When ilmenite-type zinc metatitanate [No. 148] is calculated with PBE, the lattice constant a is 5.123 Å, the lattice constant c is 14.05 Å, the density is 5.030 g/cm³, the mean distance to the nearest neighbour is 1.917 Å, the shortest distance from Zn to its first shell of neighbours is 2.045 Å and the longest distance from Zn to its first shell of neighbours is 2.257 Å. Experimentally, ZnTiO3 (R-3) has a = 5.077, c = 13.92 Å (ecandrewsite (ilmenite type), powder) and a density of 5.16 g/cm³.
When WMo2ReS8 [Imm2] (+0.8% biaxial strain in the (010) plane) is calculated with PBE+D3(BJ), the density of states within about 0.4 eV of the Fermi level is 0.247 states/eV per atom, the energy relative to the unstrained cell is 1.433 meV/atom and the mean in-plane stress, positive in tension is 1.778 GPa.
We ran PBEsol on vanadium dioxide (VO2) [No. 87] and found that its density of states within about 0.4 eV of the Fermi level is 0.475 states/eV per atom and its largest spin moment on one atom is 1.167 μB.
We ran PBE on Ge3Si [No. 186] (-2.4% biaxial strain in (0001), no Poisson relaxation) and found that its calculated smallest direct gap is 0.476 eV.